Formula  Symmetry  Functional  Result
Hf3Pt4Sb4  I-42m  r2SCAN meta-GGA  G-modulus 53.7 GPa; Young's modulus 141 GPa; negative ratio of transverse to axial strain 0.32; density ρ 11.9 g cm⁻³; bulk modulus of elasticity 128 GPa; universal elastic anisotropy index 0.18
eight-layer shifted hexagonal perovskite Ba8CoNb6O24  -  r2SCAN+U  zz component of the Co electric-field-gradient tensor in its principal axis system 9.69 ×10²¹ V/m²; Co quadrupolar asymmetry parameter η_Q 0.11; size of the Co NMR quadrupolar coupling C_Q 98.4 MHz; highest nuclear quadrupole resonance frequency of cobalt 21.1 MHz